Simulation summary

When a V_Hf center in monoclinic hafnia (No. 14) (charge -1, spin 1/2, about C1 symmetry, nucleus: Hf with 7 O at 2.04 to 2.36 Å, 3.3 Å from the atom with the most spin) is calculated with HSE06 (remark: the state is in doubt; the isotropic part lacks core polarization), the hafnium-177 hyperfine interaction tensor eigenvalue closest to zero is -3.44 MHz, the ¹⁷⁷Hf HFC principal value Aii (second largest in magnitude) is -3.76 MHz and the principal component of A(¹⁷⁷Hf) with the largest absolute value is -4.00 MHz.